Computed values

Calculations on Hf3VS8 in #166 with DFT-PBEsol yield a density of states within about 0.4 eV of the Fermi level of 0.335 states/eV per atom, a spin polarisation near the Fermi level of 74.60 % and a largest spin moment on one atom of 0.996 μB. With DFT-PBEsol, we obtain for ordered BaIn2.5Al1.5 in #115 (ε_biax = +0.75% in the (001) plane) a volume of 26.9 Å³ per atom. With DFT-PBEsol, we obtain for isoferroplatinum (FePt3) (remark: not the ground state) a magnetic moment of 1.07 μB per atom. In the lab, FePt3 (disordered, Fm-3m) shows a saturation moment per atom of 1 μB (disordered by plastic deformation, 24.9 at.% Fe). Calculations on NbRu5Si4 in #123 with DFT-PBEsol yield a lowest optical phonon at the zone centre (negative if imaginary) of 41.85 cm⁻¹.